Relaxed structures from a DFT study of these cases:
- Mg on Ga's site with added H near the interface of pseudomorphic Al0.25Ga0.75N on GaN(0001)
- Mg on Ga's site near the interface of pseudomorphic Al0.25Ga0.75N on GaN(0001)

They can include metastable forms and reference structures, such as a clean host or a free molecule. Learned potentials proposed many of the starting structures, and made any amorphous part.

A periodic cell (Al20Ga139HMgN160), relaxed in r2SCAN:
321
Lattice="12.7344 0 0 0 11.0283 0 0 0 25.7721" pbc="T T T"
N -0.001 1.839 0.716
N 3.182 1.837 0.67
N 6.366 1.839 0.716
N 9.55 1.837 0.671
N 1.589 4.594 0.716
N 4.776 4.594 0.717
N 7.956 4.593 0.715
N 11.144 4.594 0.716
N -0.001 7.352 0.67
N 3.182 7.354 0.716
N 6.366 7.352 0.669
N 9.55 7.354 0.714
N 1.592 10.108 0.714
N 4.772 10.108 0.715
N 7.96 10.107 0.715
N 11.14 10.107 0.715
Ga 1.596 0.921 1.339
Ga 4.769 0.921 1.339
Ga 7.963 0.921 1.339
Ga 11.136 0.921 1.339
Ga 3.182 3.67 1.339
Ga 9.549 3.67 1.338
Ga 1.585 6.436 1.339
Ga 4.779 6.436 1.338
Ga 7.953 6.436 1.338
Ga 11.146 6.436 1.338
Ga -0.001 9.184 1.338
Ga 6.366 9.183 1.338
Ga 9.55 9.189 1.35
Ga 6.366 3.676 1.35
Ga 12.733 3.676 1.351
Ga 3.182 9.19 1.35
N 1.593 0.92 3.294
N 4.772 0.92 3.295
N 7.96 0.921 3.295
N 11.14 0.92 3.295
N -0.001 3.676 3.302
N 3.183 3.674 3.295
N 6.366 3.676 3.302
N 9.55 3.674 3.295
N 1.589 6.435 3.294
N 4.776 6.435 3.295
N 7.956 6.435 3.294
N 11.143 6.435 3.294
N -0.001 9.189 3.294
N 3.182 9.191 3.302
N 6.366 9.188 3.294
N 9.55 9.191 3.302
Ga -0.001 1.837 3.93
Ga 3.182 1.838 3.934
Ga 6.366 1.838 3.93
Ga 9.55 1.839 3.934
Ga 1.592 4.596 3.93
Ga 4.774 4.596 3.93
Ga 7.959 4.596 3.93
Ga 11.141 4.596 3.93
Ga -0.001 7.353 3.933
Ga 3.183 7.352 3.93
Ga 6.366 7.353 3.933
Ga 9.55 7.352 3.93
Ga 1.59 10.11 3.93
Ga 4.775 10.11 3.93
Ga 7.957 10.11 3.93
Ga 11.143 10.11 3.93
N 0 1.839 5.885
N 3.183 1.839 5.887
N 6.366 1.84 5.886
N 9.55 1.84 5.888
N 1.591 4.597 5.885
N 4.774 4.596 5.886
N 7.959 4.597 5.886
N 11.141 4.596 5.886
N 0 7.354 5.887
N 3.183 7.354 5.885
N 6.367 7.354 5.888
N 9.55 7.354 5.886
N 1.591 10.111 5.885
N 4.775 10.111 5.885
N 7.958 10.111 5.885
N 11.142 10.111 5.885
Ga 1.591 0.92 6.522
Ga 4.774 0.92 6.521
Ga 7.958 0.92 6.52
Ga 11.143 0.92 6.521
Ga 0 3.677 6.52
Ga 3.182 3.678 6.52
Ga 6.367 3.678 6.522
Ga 9.55 3.678 6.522
Ga 1.591 6.434 6.52
Ga 4.774 6.435 6.52
Ga 7.959 6.435 6.521
Ga 11.142 6.435 6.52
Ga 0 9.192 6.521
Ga 3.182 9.192 6.521
Ga 6.366 9.193 6.52
Ga 9.55 9.193 6.52
N 1.591 0.921 8.476
N 4.774 0.922 8.475
N 7.958 0.922 8.474
N 11.143 0.922 8.475
N 0 3.678 8.476
N 3.182 3.678 8.474
N 6.367 3.679 8.48
N 9.549 3.679 8.478
N 1.591 6.435 8.474
N 4.774 6.436 8.474
N 7.959 6.437 8.477
N 11.143 6.437 8.474
N 0 9.194 8.475
N 3.182 9.193 8.477
N 6.366 9.195 8.475
N 9.55 9.194 8.477
Ga 0 1.84 9.113
Ga 3.182 1.841 9.11
Ga 6.366 1.837 9.11
Ga 9.55 1.839 9.107
Ga 1.593 4.599 9.112
Ga 4.771 4.599 9.108
Ga 7.959 4.6 9.113
Ga 11.144 4.599 9.108
Ga 0.001 7.356 9.109
Ga 3.182 7.354 9.111
Ga 6.365 7.357 9.107
Ga 9.552 7.356 9.109
Ga 1.59 10.113 9.114
Ga 4.774 10.113 9.111
Ga 7.957 10.113 9.111
Ga 11.145 10.113 9.111
N 0.001 1.84 11.069
N 3.182 1.842 11.063
N 6.366 1.835 11.067
N 9.551 1.838 11.062
N 1.594 4.6 11.068
N 4.768 4.6 11.061
N 7.961 4.604 11.077
N 11.145 4.601 11.062
N 0.002 7.357 11.06
N 3.182 7.354 11.065
N 6.363 7.36 11.059
N 9.555 7.358 11.064
N 1.589 10.114 11.069
N 4.774 10.115 11.066
N 7.957 10.117 11.066
N 11.148 10.116 11.066
Ga 1.593 0.923 11.709
Ga 4.769 0.921 11.706
Ga 7.96 0.924 11.709
Ga 11.144 0.922 11.706
Ga 0.002 3.68 11.696
Ga 3.181 3.677 11.707
Ga 6.355 3.676 11.679
Ga 9.561 3.674 11.689
Ga 1.59 6.438 11.707
Ga 4.773 6.438 11.702
Ga 11.147 6.439 11.703
Ga 7.957 6.457 11.694
Ga 0.001 9.192 11.708
Ga 3.183 9.193 11.698
Ga 6.365 9.198 11.705
Ga 9.552 9.2 11.694
N 0.001 3.679 13.644
N 6.359 3.68 13.63
N 3.183 9.193 13.644
N 9.552 9.207 13.634
N 1.622 0.94 13.669
N 4.739 0.941 13.666
N 7.99 0.948 13.673
N 11.116 0.943 13.666
N 3.182 3.643 13.668
N 9.556 3.647 13.655
N 1.562 6.453 13.664
N 4.799 6.451 13.655
N 7.929 6.486 13.666
N 11.182 6.453 13.656
N 0 9.158 13.667
N 6.365 9.17 13.657
Ga 7.958 4.635 14.144
Ga 0.003 1.843 14.287
Al 3.18 1.842 14.275
Ga 6.355 1.835 14.278
Al 9.561 1.838 14.266
Ga 1.592 4.601 14.284
Ga 4.769 4.604 14.283
Ga 11.149 4.605 14.279
Al 0.005 7.356 14.273
Ga 3.182 7.355 14.289
Al 6.343 7.372 14.28
Ga 9.577 7.377 14.299
Ga 1.592 10.111 14.287
Ga 4.773 10.11 14.29
Ga 7.959 10.111 14.287
Ga 11.144 10.113 14.287
H 7.94 3.364 15.835
N 6.299 7.369 16.134
N 3.18 1.842 16.17
N 9.555 1.841 16.172
N 0.001 1.881 16.245
N 6.354 1.866 16.248
N 7.921 4.338 16.16
N 1.562 4.583 16.24
N 4.782 4.585 16.244
N 11.2 4.59 16.24
N 0.02 7.356 16.165
N 3.167 7.391 16.242
N 9.621 7.413 16.215
N 1.622 10.097 16.242
N 4.737 10.094 16.243
N 7.991 10.086 16.242
N 11.12 10.102 16.242
Al 0.019 3.68 16.848
Mg 7.957 6.413 16.81
Ga 4.775 6.461 16.848
Ga 11.159 6.466 16.848
Ga 0.003 9.183 16.846
Al 3.18 9.19 16.843
Ga 6.361 9.157 16.841
Al 9.562 9.174 16.837
Ga 1.597 0.922 16.851
Ga 4.755 0.906 16.853
Ga 7.963 0.901 16.861
Ga 11.148 0.912 16.852
Al 6.252 3.643 16.904
Ga 9.682 3.639 16.92
Ga 3.165 3.67 16.854
Ga 1.587 6.441 16.854
N 0 3.674 18.739
N 3.181 9.188 18.736
N 9.551 9.183 18.734
N 1.623 0.937 18.807
N 4.739 0.933 18.809
N 7.991 0.935 18.812
N 11.109 0.935 18.808
N 3.179 3.635 18.81
N 9.561 3.633 18.834
N 6.354 3.67 18.761
N 1.558 6.45 18.811
N 4.802 6.45 18.81
N 11.18 6.45 18.809
N 6.367 9.143 18.805
N 0 9.151 18.805
N 7.923 6.425 18.853
Ga -0.001 1.842 19.416
Al 3.182 1.835 19.415
Ga 6.363 1.832 19.426
Al 9.551 1.825 19.425
Ga 1.585 4.593 19.418
Ga 4.767 4.6 19.43
Ga 7.949 4.601 19.432
Ga 11.161 4.603 19.432
Al 6.381 7.334 19.41
Ga 9.531 7.34 19.405
Al -0.001 7.352 19.414
Ga 3.183 7.358 19.415
Ga 1.597 10.104 19.412
Ga 4.772 10.095 19.411
Ga 7.964 10.091 19.409
Ga 11.133 10.096 19.412
N 3.182 1.836 21.303
N 9.55 1.832 21.308
N 0 7.351 21.303
N 6.36 7.351 21.308
N -0.001 1.875 21.372
N 6.365 1.87 21.378
N 1.557 4.574 21.374
N 4.805 4.574 21.381
N 7.925 4.56 21.388
N 11.177 4.575 21.382
N 3.18 7.389 21.373
N 9.554 7.388 21.375
N 1.623 10.089 21.37
N 4.74 10.087 21.37
N 7.991 10.086 21.369
N 11.109 10.088 21.37
Ga 1.597 0.92 21.976
Ga 4.765 0.917 21.978
Ga 7.964 0.915 21.979
Ga 11.137 0.917 21.978
Al 0 3.674 21.982
Ga 3.181 3.666 21.98
Al 6.364 3.67 21.984
Ga 9.55 3.663 21.984
Ga 1.584 6.436 21.977
Ga 4.78 6.439 21.98
Ga 7.951 6.434 21.967
Ga 11.147 6.44 21.979
Ga -0.001 9.181 21.975
Al 3.182 9.188 21.976
Ga 6.365 9.178 21.975
Al 9.55 9.185 21.975
N 1.625 0.938 23.932
N 4.738 0.937 23.933
N 7.993 0.937 23.934
N 11.107 0.937 23.933
N 3.181 3.634 23.935
N 9.551 3.633 23.938
N -0.001 3.674 23.872
N 6.364 3.673 23.875
N 1.555 6.452 23.933
N 4.807 6.452 23.936
N 7.923 6.451 23.93
N 11.177 6.452 23.935
N -0.001 9.149 23.932
N 6.366 9.149 23.933
N 3.182 9.189 23.869
N 9.55 9.19 23.869
Ga -0.001 1.84 24.536
Al 3.182 1.836 24.544
Ga 6.365 1.839 24.536
Al 9.55 1.835 24.545
Ga 1.587 4.592 24.537
Ga 4.777 4.592 24.537
Ga 7.954 4.592 24.533
Ga 11.146 4.592 24.536
Al -0.001 7.351 24.544
Ga 3.182 7.356 24.535
Al 6.367 7.35 24.541
Ga 9.548 7.355 24.532
Ga 1.594 10.105 24.534
Ga 4.77 10.105 24.535
Ga 7.962 10.105 24.535
Ga 11.137 10.105 24.534

A periodic cell (Al20Ga139HMgN160), relaxed in r2SCAN:
321
Lattice="12.7344 0 0 0 11.0283 0 0 0 25.7721" pbc="T T T"
N -0.001 1.838 0.714
N 3.183 1.837 0.669
N 6.367 1.838 0.715
N 9.55 1.836 0.67
N 1.589 4.592 0.714
N 4.776 4.592 0.715
N 7.957 4.592 0.714
N 11.143 4.593 0.715
N -0.001 7.351 0.668
N 3.183 7.352 0.714
N 6.367 7.35 0.668
N 9.55 7.352 0.713
N 1.593 10.107 0.714
N 4.773 10.107 0.714
N 7.96 10.106 0.714
N 11.14 10.107 0.714
Ga 1.596 0.921 1.338
Ga 4.769 0.92 1.339
Ga 7.963 0.92 1.339
Ga 11.136 0.92 1.339
Ga 3.183 3.669 1.339
Ga 9.55 3.669 1.338
Ga 1.586 6.435 1.338
Ga 4.78 6.435 1.338
Ga 7.953 6.435 1.338
Ga 11.146 6.435 1.338
Ga -0.001 9.183 1.338
Ga 3.183 9.189 1.35
Ga 6.366 9.182 1.338
Ga 9.55 9.188 1.35
Ga -0.001 3.675 1.35
Ga 6.367 3.675 1.35
N 1.593 0.921 3.294
N 4.773 0.921 3.294
N 7.96 0.92 3.295
N 11.139 0.921 3.294
N 3.183 3.674 3.295
N 6.367 3.677 3.302
N 9.55 3.675 3.294
N 12.733 3.677 3.302
N 1.589 6.435 3.294
N 4.777 6.435 3.294
N 7.956 6.435 3.294
N 11.143 6.435 3.294
N -0.001 9.188 3.294
N 3.183 9.191 3.301
N 6.367 9.188 3.294
N 9.55 9.19 3.302
Ga -0.001 1.838 3.931
Ga 3.183 1.839 3.934
Ga 6.367 1.838 3.931
Ga 9.55 1.839 3.935
Ga 1.592 4.596 3.93
Ga 4.774 4.596 3.931
Ga 7.959 4.596 3.932
Ga 11.14 4.596 3.931
Ga -0.001 7.353 3.934
Ga 3.183 7.352 3.93
Ga 6.367 7.352 3.935
Ga 9.55 7.352 3.931
Ga 1.59 10.11 3.929
Ga 4.776 10.11 3.93
Ga 7.957 10.11 3.931
Ga 11.142 10.11 3.93
N -0.001 1.84 5.886
N 3.183 1.841 5.888
N 6.367 1.841 5.887
N 9.55 1.842 5.889
N 1.591 4.597 5.886
N 4.775 4.598 5.887
N 7.959 4.598 5.888
N 11.141 4.598 5.887
N -0.001 7.354 5.888
N 3.184 7.354 5.886
N 6.367 7.354 5.889
N 9.55 7.354 5.887
N 1.591 10.112 5.884
N 4.775 10.112 5.886
N 7.958 10.113 5.887
N 11.142 10.113 5.886
Ga 1.591 0.921 6.521
Ga 4.776 0.922 6.522
Ga 7.958 0.923 6.523
Ga 11.142 0.922 6.522
Ga -0.001 3.679 6.522
Ga 3.183 3.679 6.522
Ga 6.367 3.679 6.525
Ga 9.549 3.68 6.525
Ga 1.591 6.435 6.521
Ga 4.775 6.435 6.524
Ga 7.959 6.435 6.525
Ga 11.141 6.435 6.524
Ga 0 9.193 6.52
Ga 3.183 9.193 6.52
Ga 6.366 9.193 6.522
Ga 9.55 9.193 6.522
N 1.591 0.923 8.475
N 4.776 0.925 8.477
N 7.958 0.926 8.478
N 11.141 0.925 8.477
N 3.183 3.681 8.477
N 6.369 3.682 8.483
N 9.548 3.682 8.481
N 12.733 3.681 8.479
N 1.591 6.437 8.474
N 4.776 6.437 8.479
N 7.959 6.437 8.48
N 11.141 6.437 8.479
N 0 9.195 8.474
N 3.182 9.195 8.476
N 6.366 9.194 8.476
N 9.551 9.194 8.479
Ga 0 1.841 9.113
Ga 3.182 1.843 9.111
Ga 6.367 1.843 9.117
Ga 9.55 1.844 9.115
Ga 1.592 4.6 9.113
Ga 4.774 4.599 9.115
Ga 7.959 4.603 9.123
Ga 11.14 4.599 9.116
Ga 0 7.357 9.108
Ga 3.182 7.356 9.11
Ga 6.367 7.357 9.114
Ga 9.55 7.356 9.116
Ga 1.59 10.114 9.113
Ga 4.774 10.115 9.11
Ga 7.957 10.116 9.109
Ga 11.145 10.115 9.11
N 0.002 1.842 11.068
N 3.181 1.844 11.062
N 6.366 1.845 11.076
N 9.55 1.848 11.07
N 1.594 4.602 11.068
N 4.774 4.598 11.072
N 7.96 4.608 11.086
N 11.138 4.599 11.073
N 0.001 7.358 11.059
N 3.182 7.355 11.063
N 6.367 7.359 11.069
N 9.55 7.357 11.074
N 1.589 10.116 11.068
N 4.773 10.118 11.063
N 7.957 10.121 11.061
N 11.149 10.119 11.063
Ga 1.593 0.924 11.708
Ga 4.769 0.926 11.705
Ga 7.96 0.925 11.708
Ga 11.144 0.927 11.705
Ga 0.001 3.681 11.697
Ga 3.181 3.679 11.708
Ga 6.366 3.683 11.707
Ga 9.55 3.682 11.718
Ga 1.59 6.44 11.706
Ga 4.771 6.438 11.702
Ga 11.148 6.439 11.704
Ga 7.957 6.45 11.721
Ga 0 9.193 11.706
Ga 3.182 9.194 11.695
Ga 6.365 9.203 11.699
Ga 9.552 9.204 11.688
N -0.001 3.681 13.644
N 3.181 9.193 13.642
N 6.363 9.179 13.649
N 9.556 9.216 13.626
N 1.621 0.941 13.667
N 4.738 0.946 13.662
N 7.989 0.944 13.668
N 11.115 0.95 13.662
N 3.182 3.644 13.667
N 6.375 3.686 13.669
N 9.539 3.654 13.694
N 4.794 6.449 13.653
N 1.562 6.454 13.662
N 7.928 6.48 13.701
N 11.186 6.452 13.655
N 0.001 9.158 13.665
Ga 0.002 1.846 14.286
Al 3.179 1.844 14.273
Ga 6.364 1.831 14.281
Al 9.552 1.835 14.271
Ga 1.591 4.602 14.284
Ga 4.768 4.604 14.287
Ga 7.955 4.631 14.266
Ga 11.148 4.606 14.287
Al 0.006 7.356 14.273
Ga 3.18 7.355 14.289
Al 6.33 7.383 14.267
Ga 9.589 7.387 14.282
Ga 1.592 10.112 14.286
Ga 4.768 10.117 14.282
Ga 7.959 10.111 14.282
Ga 11.149 10.122 14.281
N 6.245 7.429 16.115
N 3.174 1.845 16.167
N 6.347 1.818 16.236
N 9.564 1.795 16.163
N 0.007 1.885 16.242
N 1.56 4.581 16.24
N 4.8 4.57 16.244
N 11.178 4.577 16.244
N 0.023 7.349 16.164
N 3.166 7.383 16.242
N 9.683 7.477 16.192
N 1.623 10.095 16.241
N 4.713 10.107 16.235
N 7.993 10.08 16.24
N 11.147 10.12 16.235
N 7.923 4.407 16.275
Ga 1.596 0.922 16.849
Al 0.011 3.682 16.846
Ga 4.776 6.448 16.845
Ga 11.161 6.454 16.845
Mg 7.962 6.749 16.8
Ga 0.008 9.177 16.844
Al 3.174 9.183 16.841
Ga 6.329 9.206 16.837
Al 9.598 9.222 16.831
Ga 4.739 0.907 16.853
Ga 7.964 0.901 16.851
Ga 11.164 0.918 16.854
Al 6.285 3.578 16.851
Ga 9.631 3.583 16.862
Ga 3.169 3.671 16.851
Ga 1.587 6.437 16.853
H 7.888 4.963 17.132
N 0.001 3.672 18.737
N 6.363 3.66 18.734
N 3.182 9.184 18.735
N 9.555 9.186 18.73
N 1.623 0.934 18.806
N 4.737 0.93 18.809
N 7.992 0.93 18.806
N 11.113 0.933 18.809
N 3.18 3.632 18.807
N 9.553 3.625 18.808
N 1.558 6.446 18.81
N 4.804 6.444 18.806
N 7.923 6.426 18.823
N 11.18 6.446 18.805
N 0.001 9.146 18.803
N 6.365 9.144 18.801
Ga 0.001 1.842 19.415
Al 3.181 1.833 19.414
Ga 6.365 1.83 19.419
Al 9.551 1.825 19.418
Ga 1.585 4.589 19.415
Ga 4.778 4.588 19.412
Ga 7.952 4.59 19.439
Ga 11.15 4.591 19.413
Al -0.001 7.347 19.411
Al 6.375 7.332 19.408
Ga 9.54 7.34 19.403
Ga 3.184 7.353 19.412
Ga 1.597 10.1 19.411
Ga 4.768 10.095 19.414
Ga 7.965 10.092 19.406
Ga 11.138 10.097 19.413
N 3.182 1.834 21.302
N 9.55 1.83 21.304
N 0 7.348 21.301
N 6.362 7.348 21.303
N 0 1.872 21.372
N 6.366 1.868 21.373
N 1.558 4.571 21.372
N 4.809 4.57 21.37
N 7.925 4.562 21.385
N 11.174 4.571 21.37
N 3.182 7.385 21.371
N 9.553 7.386 21.369
N 1.624 10.086 21.369
N 4.74 10.085 21.37
N 7.991 10.083 21.366
N 11.11 10.085 21.37
Ga 1.597 0.918 21.975
Ga 4.766 0.916 21.976
Ga 7.965 0.913 21.976
Ga 11.137 0.916 21.976
Al -0.001 3.672 21.977
Ga 3.183 3.664 21.975
Al 6.364 3.667 21.981
Ga 9.553 3.66 21.98
Ga 1.584 6.433 21.974
Ga 4.781 6.433 21.975
Ga 7.952 6.434 21.968
Ga 11.147 6.434 21.974
Ga 0 9.178 21.974
Al 3.182 9.185 21.975
Ga 6.366 9.176 21.973
Al 9.55 9.184 21.973
N 1.626 0.936 23.931
N 4.739 0.935 23.931
N 7.993 0.935 23.932
N 11.107 0.935 23.931
N 3.182 3.632 23.931
N 9.551 3.631 23.935
N -0.001 3.673 23.869
N 6.364 3.671 23.872
N 1.556 6.45 23.931
N 4.809 6.449 23.932
N 7.923 6.449 23.929
N 11.177 6.449 23.931
N -0.001 9.147 23.931
N 6.366 9.147 23.93
N 3.182 9.187 23.868
N 9.55 9.187 23.867
Ga -0.001 1.839 24.534
Al 3.183 1.835 24.543
Ga 6.366 1.838 24.535
Al 9.55 1.834 24.544
Ga 1.587 4.59 24.534
Ga 4.777 4.59 24.535
Ga 7.954 4.59 24.532
Ga 11.146 4.59 24.535
Al -0.001 7.349 24.542
Al 6.367 7.348 24.541
Ga 3.183 7.353 24.533
Ga 9.549 7.353 24.531
Ga 1.595 10.104 24.534
Ga 4.771 10.103 24.533
Ga 7.962 10.103 24.533
Ga 11.138 10.103 24.533

A periodic cell (Al20Ga139HMgN160, charge +1, net moment 1 μB), relaxed in r2SCAN:
321
Lattice="12.7344 0 0 0 11.0283 0 0 0 25.7721" pbc="T T T"
N 0 1.838 0.712
N 3.184 1.836 0.667
N 6.368 1.838 0.713
N 9.551 1.836 0.668
N 1.591 4.592 0.712
N 4.777 4.592 0.713
N 7.958 4.592 0.711
N 11.145 4.593 0.712
N 0 7.351 0.667
N 3.184 7.352 0.712
N 6.368 7.35 0.666
N 9.551 7.352 0.71
N 1.594 10.107 0.711
N 4.774 10.107 0.712
N 7.961 10.106 0.712
N 11.141 10.107 0.711
Ga 1.598 0.92 1.333
Ga 4.772 0.92 1.333
Ga 7.966 0.92 1.334
Ga 11.139 0.92 1.333
Ga 0.001 3.675 1.345
Ga 3.185 3.669 1.334
Ga 6.369 3.674 1.345
Ga 9.552 3.669 1.333
Ga 1.588 6.435 1.333
Ga 4.782 6.435 1.333
Ga 7.955 6.434 1.332
Ga 11.149 6.435 1.333
Ga 0.001 9.183 1.333
Ga 3.185 9.188 1.344
Ga 6.369 9.182 1.333
Ga 9.552 9.188 1.345
N 1.593 0.921 3.29
N 4.773 0.921 3.291
N 7.96 0.921 3.292
N 11.139 0.921 3.291
N 3.183 3.675 3.291
N 6.366 3.677 3.298
N 9.549 3.675 3.291
N 12.733 3.677 3.298
N 1.589 6.435 3.291
N 4.777 6.435 3.291
N 7.956 6.435 3.291
N 11.143 6.435 3.291
N 3.183 9.191 3.297
N 6.366 9.189 3.291
N 9.549 9.191 3.298
N 12.733 9.189 3.29
Ga 3.181 1.839 3.931
Ga 6.365 1.839 3.929
Ga 9.548 1.84 3.932
Ga 12.732 1.838 3.928
Ga 1.59 4.596 3.928
Ga 4.772 4.597 3.929
Ga 7.957 4.597 3.929
Ga 11.139 4.597 3.929
Ga 3.182 7.352 3.928
Ga 6.365 7.353 3.932
Ga 9.548 7.352 3.928
Ga 12.732 7.353 3.931
Ga 1.589 10.111 3.927
Ga 4.774 10.111 3.928
Ga 7.956 10.111 3.929
Ga 11.141 10.111 3.928
N 0 1.841 5.882
N 3.184 1.841 5.884
N 6.367 1.842 5.883
N 9.55 1.842 5.885
N 1.592 4.598 5.882
N 4.776 4.598 5.883
N 7.959 4.599 5.884
N 11.141 4.598 5.883
N -0.001 7.355 5.883
N 3.184 7.354 5.882
N 6.367 7.355 5.885
N 9.55 7.354 5.883
N 1.591 10.113 5.88
N 4.776 10.113 5.882
N 7.959 10.113 5.883
N 11.142 10.113 5.882
Ga 1.593 0.922 6.521
Ga 4.777 0.923 6.522
Ga 7.96 0.923 6.523
Ga 11.144 0.923 6.522
Ga 0.001 3.679 6.522
Ga 3.185 3.68 6.522
Ga 6.369 3.68 6.525
Ga 9.551 3.68 6.525
Ga 1.593 6.436 6.521
Ga 4.777 6.436 6.524
Ga 7.961 6.436 6.525
Ga 11.143 6.436 6.524
Ga 0.002 9.194 6.52
Ga 3.185 9.193 6.52
Ga 6.368 9.193 6.522
Ga 9.552 9.193 6.522
N 1.59 0.924 8.472
N 4.775 0.926 8.473
N 7.957 0.927 8.474
N 11.14 0.926 8.473
N 3.183 3.682 8.473
N 6.368 3.683 8.479
N 9.547 3.683 8.478
N 12.732 3.682 8.475
N 1.591 6.437 8.47
N 4.775 6.437 8.475
N 7.958 6.438 8.477
N 11.14 6.437 8.475
N 0 9.196 8.47
N 3.182 9.196 8.472
N 6.365 9.195 8.473
N 9.55 9.195 8.475
Ga 3.18 1.843 9.113
Ga 6.365 1.844 9.119
Ga 9.548 1.845 9.117
Ga 12.733 1.842 9.115
Ga 1.591 4.601 9.115
Ga 4.773 4.599 9.117
Ga 7.958 4.603 9.125
Ga 11.138 4.6 9.118
Ga -0.001 7.358 9.11
Ga 3.18 7.357 9.112
Ga 6.366 7.357 9.116
Ga 9.548 7.356 9.118
Ga 1.589 10.115 9.114
Ga 4.773 10.116 9.112
Ga 7.956 10.117 9.111
Ga 11.143 10.116 9.112
N 0.001 1.843 11.065
N 3.181 1.845 11.06
N 6.366 1.846 11.073
N 9.55 1.849 11.068
N 1.593 4.603 11.065
N 4.774 4.598 11.069
N 7.96 4.609 11.083
N 11.137 4.599 11.07
N 0.001 7.359 11.056
N 3.182 7.356 11.061
N 6.367 7.36 11.066
N 9.55 7.358 11.071
N 1.589 10.117 11.065
N 4.773 10.119 11.061
N 7.956 10.122 11.058
N 11.148 10.12 11.061
Ga 1.593 0.925 11.71
Ga 4.77 0.927 11.708
Ga 7.961 0.926 11.711
Ga 11.145 0.928 11.708
Ga 0.001 3.682 11.7
Ga 3.182 3.68 11.711
Ga 6.367 3.684 11.71
Ga 9.55 3.683 11.721
Ga 1.591 6.441 11.709
Ga 4.772 6.439 11.705
Ga 11.149 6.44 11.706
Ga 7.958 6.45 11.724
Ga 0.001 9.194 11.709
Ga 3.183 9.195 11.698
Ga 6.366 9.203 11.701
Ga 9.553 9.205 11.691
N -0.001 3.682 13.643
N 3.181 9.193 13.64
N 6.362 9.18 13.647
N 9.556 9.217 13.625
N 1.621 0.941 13.666
N 4.738 0.947 13.661
N 7.989 0.944 13.666
N 11.115 0.951 13.66
N 3.181 3.645 13.666
N 6.375 3.687 13.668
N 9.539 3.655 13.692
N 1.562 6.455 13.661
N 4.794 6.45 13.651
N 7.928 6.481 13.699
N 11.186 6.452 13.654
N 0.001 9.159 13.663
Ga 0.002 1.846 14.288
Al 3.179 1.844 14.274
Ga 6.363 1.831 14.283
Al 9.551 1.836 14.272
Ga 1.591 4.603 14.286
Ga 4.768 4.604 14.289
Ga 7.955 4.632 14.269
Ga 11.148 4.606 14.289
Al 0.006 7.356 14.275
Ga 3.18 7.356 14.291
Al 6.33 7.384 14.268
Ga 9.589 7.388 14.284
Ga 1.592 10.113 14.287
Ga 4.768 10.118 14.283
Ga 7.959 10.112 14.284
Ga 11.149 10.123 14.283
N 6.245 7.429 16.114
N 3.175 1.846 16.166
N 6.347 1.819 16.236
N 9.564 1.796 16.162
N 0.008 1.886 16.242
N 1.561 4.582 16.239
N 4.8 4.57 16.243
N 11.178 4.577 16.243
N 0.023 7.349 16.164
N 3.166 7.384 16.242
N 9.684 7.478 16.192
N 1.623 10.095 16.24
N 4.713 10.107 16.235
N 7.993 10.08 16.239
N 11.148 10.121 16.234
N 7.923 4.407 16.273
Ga 1.597 0.923 16.849
Al 0.011 3.682 16.847
Ga 4.776 6.449 16.846
Ga 11.161 6.454 16.846
Mg 7.962 6.754 16.804
Ga 0.009 9.177 16.844
Al 3.175 9.183 16.842
Ga 6.329 9.206 16.838
Al 9.599 9.222 16.831
Ga 4.739 0.908 16.853
Ga 7.965 0.902 16.852
Ga 11.164 0.918 16.854
Al 6.286 3.578 16.851
Ga 9.631 3.583 16.863
Ga 3.17 3.672 16.851
Ga 1.588 6.437 16.853
H 7.888 4.969 17.127
N 0.001 3.672 18.737
N 6.363 3.661 18.734
N 3.182 9.184 18.735
N 9.555 9.186 18.73
N 1.624 0.934 18.806
N 4.738 0.93 18.809
N 7.992 0.931 18.806
N 11.113 0.934 18.809
N 3.181 3.633 18.807
N 9.553 3.625 18.808
N 1.559 6.447 18.81
N 4.804 6.445 18.806
N 7.923 6.427 18.824
N 11.18 6.447 18.805
N 0.001 9.147 18.803
N 6.365 9.144 18.801
Ga 0.002 1.842 19.413
Al 3.181 1.833 19.412
Ga 6.366 1.83 19.417
Al 9.551 1.826 19.416
Ga 1.586 4.59 19.414
Ga 4.778 4.589 19.41
Ga 7.952 4.59 19.436
Ga 11.15 4.591 19.411
Al 0 7.348 19.41
Al 6.375 7.333 19.407
Ga 9.54 7.34 19.402
Ga 3.184 7.353 19.41
Ga 1.597 10.101 19.409
Ga 4.769 10.095 19.412
Ga 7.966 10.093 19.404
Ga 11.139 10.097 19.411
N 3.183 1.834 21.301
N 9.551 1.83 21.304
N 0 7.348 21.3
N 6.363 7.348 21.303
N 0 1.872 21.372
N 6.367 1.868 21.372
N 1.559 4.572 21.372
N 4.809 4.57 21.37
N 7.926 4.562 21.384
N 11.175 4.571 21.37
N 3.183 7.385 21.371
N 9.553 7.386 21.37
N 1.625 10.086 21.369
N 4.741 10.085 21.37
N 7.992 10.083 21.366
N 11.111 10.085 21.37
Ga 1.598 0.918 21.971
Ga 4.767 0.916 21.971
Ga 7.965 0.913 21.971
Ga 11.138 0.916 21.971
Al 0 3.672 21.973
Ga 3.184 3.665 21.971
Al 6.364 3.667 21.977
Ga 9.554 3.66 21.976
Ga 1.585 6.433 21.97
Ga 4.781 6.432 21.97
Ga 7.953 6.434 21.964
Ga 11.148 6.434 21.969
Ga 0.001 9.178 21.97
Al 3.183 9.185 21.971
Ga 6.367 9.177 21.969
Al 9.551 9.184 21.969
N 1.626 0.936 23.93
N 4.739 0.935 23.93
N 7.993 0.935 23.931
N 11.108 0.935 23.931
N 3.183 3.633 23.93
N 9.551 3.631 23.934
N -0.001 3.673 23.868
N 6.365 3.671 23.871
N 1.556 6.45 23.93
N 4.809 6.449 23.931
N 7.923 6.449 23.928
N 11.177 6.449 23.93
N -0.001 9.147 23.93
N 6.366 9.147 23.93
N 3.183 9.187 23.867
N 9.55 9.187 23.866
Ga -0.001 1.839 24.527
Al 3.183 1.835 24.537
Ga 6.366 1.837 24.529
Al 9.55 1.833 24.538
Ga 1.587 4.59 24.527
Ga 4.777 4.59 24.529
Ga 7.954 4.59 24.526
Ga 11.146 4.59 24.528
Al -0.001 7.349 24.536
Al 6.367 7.348 24.535
Ga 3.183 7.353 24.527
Ga 9.549 7.352 24.525
Ga 1.595 10.104 24.527
Ga 4.771 10.103 24.527
Ga 7.962 10.103 24.527
Ga 11.138 10.103 24.527
